{"compound": "HfSnS4", "space_group": "P-3m1", "method": "DSH", "computed energy band gap [eV]": 2.1}
{"compound": "WPt4SSe9", "space_group": "P3m1", "method": "optB88-vdW", "computed energy band gap [eV]": 0.0}
{"compound": "OsRuRh8", "space_group": "P2/m", "system": "-3% (100) biaxial strain, out-of-plane dimension fixed", "method": "r2SCAN", "computed energy band gap [eV]": 0.0}
{"compound": "NiRh3Co4", "space_group": "P4mm", "system": "under uniaxial strain of -2.25% in the [110] direction, other dimensions fixed", "method": "GAM", "computed energy band gap [eV]": 0.0}
{"compound": "VMnCo4Ga2", "space_group": "R-3m", "system": "ordered, space group R-3m, 100% unlike pairs", "method": "PBEsol", "computed energy band gap [eV]": 0.0}
{"compound": "C2H6Cl5SeTa", "space_group": "Cmc2_1", "method": "ωB97X", "computed energy band gap [eV]": 8.1}
{"compound": "ordered In0.4Ga0.4Al0.2Sb", "space_group": "I-4m2", "method": "LDA", "computed energy band gap [eV]": 0.0}
{"compound": "Sr2HgGe", "space_group": "Pm-3m", "method": "LDA (VWN)", "computed energy band gap [eV]": 0.0}
{"compound": "K2LiAs", "space_group": "Cmcm", "method": "B3LYP", "computed energy band gap [eV]": 1.8}
{"compound": "Be5Fe", "space_group": "F-43m", "system": "+1.5% uniaxial strain along [001]", "method": "TM", "computed energy band gap [eV]": 0.0}
{"compound": "ZrPtO4", "space_group": "I41md", "method": "HSE06", "computed energy band gap [eV]": 2.8}
{"compound": "CuAg3V4O12", "space_group": "Immm", "system": "biaxially strained by +3% in the (001) plane", "method": "r2SCAN", "computed energy band gap [eV]": 0.0}
{"compound": "SrAl2ZrO6", "space_group": "R32", "method": "LAK", "computed energy band gap [eV]": 4.0}
{"compound": "Ba2GaNbO6", "space_group": "Fm-3m", "method": "DD-r2SCANH", "computed energy band gap [eV]": 5.5}
{"compound": "InGa3N3As", "space_group": "R3m", "method": "PBEsol", "computed energy band gap [eV]": 0.0}
{"compound": "CTe2", "space_group": "Ibam", "system": "started as Ibam", "method": "rev-vdW-DF2", "computed energy band gap [eV]": 0.2}
{"compound": "ZnSnGePAs", "space_group": "P1", "system": "biaxially strained by +1% in the (001) plane", "method": "r2SCAN", "computed energy band gap [eV]": 0.3}
{"compound": "Hf3VNi4", "space_group": "P4/mmm", "method": "HSEsol", "computed energy band gap [eV]": 0.0}
{"compound": "β-SnS", "space_group": "Cmcm", "method": "r2SCAN", "computed energy band gap [eV]": 0.5, "lab value": "SnS (orthorhombic, Pnma): band gap = 1.1 eV (approximate)"}
{"compound": "NaYSSe", "space_group": "R3m", "system": "+4.5% [0001]/[1-100] shear strain", "method": "r2SCAN", "computed energy band gap [eV]": 2.3}
{"compound": "rhombohedral perovskite LaCuO3", "system": "uniaxial [0001] strain of -3%", "method": "BEEF-vdW", "computed energy band gap [eV]": 0.0}
{"compound": "Mg2AgF5", "space_group": "Cmcm", "system": "biaxially strained by +2% in the (001) plane", "method": "r2SCAN-L", "computed energy band gap [eV]": 2.6}
{"compound": "silicon disulfide", "space_group": "P4_2/nmc", "method": "HSE06+D3(BJ)", "computed energy band gap [eV]": 2.5}
{"compound": "SbS2", "space_group": "C2/m", "method": "B3PW91", "computed energy band gap [eV]": 2.0}